Q: What does DFT (r2SCAN) give for CsCl-type TmAu in Pm-3m, No. 221?
A: The bulk elastic modulus is 104 GPa.

Task: estimate the DFT (r2SCAN) result for monoclinic Ba3Ir2Ga in P21/c, No. 14.
Answer: bulk elastic modulus 33 GPa

Task: estimate the DFT (r2SCAN) result for triclinic Sr4TiN4 in P-1, No. 2.
Answer: bulk elastic modulus 79 GPa

Task: estimate the DFT (r2SCAN) result for cubic Y2RhGa in Fm-3m, No. 225.
Answer: bulk elastic modulus 92 GPa